Computed values

Calculations on the band of the Si-O stretch of OH bonded to Si (mixed with the antisymmetric Si-O stretch of OH bonded to Si; the higher in wavenumber of 2 such; 3 modes per cell) at the reacting site after the step O-H* + HfCl4 → O-HfCl3* + HCl on α-quartz SiO2(0001) (9.7 geminal silanols nm⁻²) (simulation cell of 1.4 nm²) with r²SCAN+rVV10 (remark: not checked against measurements; the product may have lower forms) yield an infrared band strength per cell for out-of-plane polarisation of 52 km/mol.
With r²SCAN+rVV10, we obtain for the band of the symmetric Ru-C stretch of CH bonded to two C and Ru (mixed with the skeletal bend at CH bonded to two C and Ru; one mode per cell) at the reacting site before the step C5H5* → C5H4* + H* (earlier: Cp is adsorbed alone) on clean Ru(0001) (simulation cell of 1.0 nm²) (remark: not checked against measurements) an infrared band strength per cell for out-of-plane polarisation of 0.1 km/mol.
With rev-vdW-DF2, we obtain for the band of the bend of OH bonded to two Hf (the 2nd highest in wavenumber of 3 such; one mode per cell) at the reacting site before the step O-H* + O-HfCl3* → (O)2HfCl2* + HCl (earlier: HfCl4 binds at O-H and loses Cl as HCl; one surface proton had also moved) on hydroxylated monoclinic HfO2(001) (bridging OH density 7.6 nm⁻²) (simulation cell of 1.1 nm²) (remark: not checked against measurements) an infrared band strength per cell for out-of-plane polarisation of 0.7 km/mol.
With r²SCAN+rVV10, we obtain for the band of the antisymmetric deformation of SiH3 bonded to Si (2 modes per cell) at the reacting site after the step SiH4(g) → SiH3* + H* (at an adatom and the nearest rest atom (bare Si and bare Si)) on clean adatom-bearing Si(111)-2×2 (simulation cell of 1.5 nm²) (remark: not checked against measurements; the product may have lower forms) an infrared band strength per cell for out-of-plane polarisation of 0.0 km/mol.
Calculations on the band of the antisymmetric N-H stretch of weakly hydrogen-bonded NH2 bonded to Si (4 modes per cell) at the reacting site before the step N-H* + HfCl4 → N-HfCl3* + HCl on β-Si3N4(0001) functionalized with NH2 at 6.0/nm² and NH at 6.0/nm² (simulation cell of 1.5 nm²) with DFT (PBEsol) (remark: not checked against measurements; rough, from few k-points) yield an IR intensity per cell summed over both in-plane directions of 140 km/mol.
With DFT (PBEsol), we obtain for the band of the skeletal bend at Mo bonded to Cl and three O (mixed with the skeletal bend at In bonded to six O; one mode per cell) at the reacting site after the step MoO2Cl2 → MoO2Cl* + Cl* on bare C-type (bixbyite) In2O3(111) (simulation cell of 1.8 nm²) (remark: not checked against measurements; other bonds also changed, which the equation doesn't show; the product may have lower forms) an infrared band strength per cell for out-of-plane polarisation of 0.1 km/mol.
With rev-vdW-DF2, we obtain for the band of the C-H stretch of CH3 bonded to C (the higher in wavenumber of 2 such; one mode per cell) at the reacting site before the step Et* + H* → C2H6 (earlier: C2H6 dissociates at a bond to H) on clean Mo(110) (simulation cell of 1.1 nm²) (remark: not checked against measurements) an infrared band strength per cell for out-of-plane polarisation of 6.9 km/mol.
With DFT (PBEsol), we obtain for the band of the O-H stretch of hydrogen-bonded OH bonded to two Al (the higher in wavenumber of 2 such; 2 modes per cell) at the reacting site after the step O-H* + MoOCl4 → O-MoOCl3* + HCl on OH-terminated α-Al2O3(0001) with 15.3 bridging OH nm⁻² (simulation cell of 1.4 nm²) (remark: not checked against measurements; the product may have lower forms) an infrared band strength per cell for out-of-plane polarisation of 82 km/mol.
With DFT (PBEsol), we obtain for the band of the bend of OH bonded to Ga and In (the higher in wavenumber of 2 such; one mode per cell) at the reacting site before the step O-H* + HfCl4 → O-HfCl3* + HCl on amorphous InGaZnO4 surface model (OH coverage = 6.9 nm⁻²) (simulation cell of 1.2 nm²) (remark: not checked against measurements; one small patch, and a learned potential made the glass; rough, from few k-points) an IR intensity per cell summed over both in-plane directions of 130 km/mol.
Calculations on the band of the symmetric Hf-N stretch of N bonded to two C and Hf (mixed with the rock of CH3 bonded to N; symmetric N-C stretch of CH3 bonded to N; one mode per cell) at the reacting site after the step Hf(NMe2)4 → Hf(NMe2)3* + NMe2* on bare p(2x2) Ge(100) slab with buckled Ge–Ge dimers (simulation cell of 1.3 nm²) with DFT (PBEsol) (remark: not checked against measurements; another conformer than in r2SCAN+rVV10; the product may have lower forms) yield an infrared band strength per cell for out-of-plane polarisation of 11 km/mol.
With r²SCAN+rVV10, we obtain for the band of the skeletal bend at N bonded to two C, Ir and Ti (mixed with the skeletal bend at Ti bonded to three Ir and three N; the lower in wavenumber of 2 such; 2 modes per cell) at the reacting site after the step Ti(NMe2)4 → Ti(NMe2)3* + NMe2* on clean Ir(111) (simulation cell of 1.0 nm²) (remark: not checked against measurements; the product may have lower forms) an infrared band strength per cell for out-of-plane polarisation of 1.2 km/mol.